Computed values

At the PET-MAD-S 1.6 (machine-learned potential) level, Ge₄Si₃Sn (Cm) shows an average volume per atom of 23.1 Å^3/atom.
According to PBE+D3, InGaS2 (P-6m2) (on the lattice of InGaSe2) (remark: without LO-TO splitting) has a maximum zone-center phonon frequency (no LO-TO splitting) of 311 cm^-1.
At the PBE level, hcp Ru (P63/mmc) (at 5 GPa) shows a DOS within ~0.2 eV of E_F of 0.824 states/eV per atom and a ⟨v_F⟩ of 6.400 10⁵ m/s.
According to PBEsol, GePt₂SiTi₂ (P4̄m2) (ε_[100] = -2.4%, uniaxial) (remark: without LO-TO splitting) has a maximum zone-center phonon frequency (no LO-TO splitting) of 336 cm^-1.